1. amorphous ternary oxide containing gallium and zinc in a mole ratio of 1 to 2, Zn atom (neighbours O at 1.89, 1.95 and 2.09 Å; H at 1.61 Å; nearest metal Zn at 2.89 Å; 1.61 Å from the defect) at interstitial H (charge -1; as H on metal; nearest metals Zn at 1.6 Å, Zn at 1.6 Å, Ga at 3.0 Å, Zn at 3.5 Å and Zn at 3.6 Å): r2SCAN meta-GGA (remark: such values missed their lab check; a learned potential made the glass; usually not the lowest form at this charge; includes a lasting rearrangement of the glass) ⁶⁷Zn quadrupole coupling constant (C_Q) 23.0 MHz, η (EFG) 0.53
2. amorphous ternary oxide containing indium and zinc in a mole ratio of 1 to 5, Zn atom (bonded to 4 O at 1.92 to 2.00 Å) (the 3rd highest in coupling of 3 such), defect-free quenched configuration #6: r2SCAN meta-GGA (remark: such values missed their lab check; a learned potential made the glass) ⁶⁷Zn quadrupole coupling constant (C_Q) -14.9 MHz, η (EFG) 0.51
3. amorphous ternary oxide containing gallium and zinc in a mole ratio of 2 to 1, Zn atom (bonded to 4 O; 3.34 Å from the defect) at an O vacancy holding one H (charge -1; as H on metal; the missing O was bonded to 2 Ga and 1 Zn; nearest metals Ga at 1.8 Å, Ga at 1.9 Å, Ga at 3.1 Å, Ga at 3.1 Å and Zn at 3.3 Å): LAK on r²SCAN geometries (remark: such values missed their lab check; a learned potential made the glass; metals trap two of the electrons) ⁶⁷Zn quadrupole coupling constant (C_Q) 13.3 MHz
4. amorphous ternary oxide containing gallium and zinc in a mole ratio of 1 to 5, Zn atom (bonded to 4 O; 3.20 Å from the defect) at an O vacancy with one H 2.6 Å away (charge -1; as H on metal; the missing O was bonded to 1 Ga and 2 Zn; the metals nearest to the vacant site are Zn at 1.4 Å, Zn at 1.5 Å, Zn at 1.8 Å, Ga at 2.5 Å and Zn at 2.9 Å): HSE06 on r²SCAN geometries (remark: such values missed their lab check; a learned potential made the glass; it may ionize in a larger cell; metals trap two of the electrons, and in HSE06 such forms are almost never as stable as charge +1) ⁶⁷Zn quadrupole coupling constant (C_Q) 9.9 MHz